formula	symmetry	system	method	remark	magnetic moment [μB per atom]
CoPt2Ni3	P3m1	-	HSE06	-	0.84
VSe$_{2}$	R3m, No. 160	ultrathin sheet, layer count 1	rVV10	-	0.33
Cr$_{2}$As	P4/nmm, No. 129	-	LDA	doubtful	0.21
Pu$_{2}$Ni$_{2}$In(100) surface	P4/mbm, No. 127	14.2 Å thick film	v2-sregTM	not the ground state	2.06
UGeO$_{4}$(001) surface	I4$_{1}$/a, No. 88	5.5 Å thick film	r2SCAN	doubtful: the cell isn't fully relaxed	0.33
Fe5Ir7	Cmmm	-	AM05	not the ground state	0.97
NbCr$_{2}$Se$_{6}$	C2/m, No. 12	ultrathin sheet, 2 monolayers	rVV10	-	0.56
Li$_{3}$UO$_{4}$(100) surface	I4/mmm, No. 139	4.4 Å thick film	r2SCAN	-	0.12
Pd$_{5}$Ni$_{7}$	C2/m, No. 12	-	PBEsol	-	0.54
Sr2RuCuO6	I4/m	(100) surface, 5.2 Å film	HSE06	-	0.10
GdCuCd(10$\bar{1}$0) surface	P$\bar{6}$2m, No. 189	19.2 Å thick film	HSE03	-	2.62
MnIr$_{3}$(111) surface	Pm$\bar{3}$m, No. 221	8.7 Å thick film	r2SCAN+rVV10	-	0.76
CuO$_{2}$Br	R$\bar{3}$m, No. 166	-	r2SCAN	-	0.29
tetragonal PrCo2Si2	I4/mmm, #139	-	PBEsol	-	0.38
Heusler TiFe$_{2}$Ga(110) surface	-	8.1 Å thick film	r2SCAN	-	0.83
NiV2Se4	-	(010) film, about 8 Å thick, with Te for the outermost Se	r2SCAN	doubtful	0.40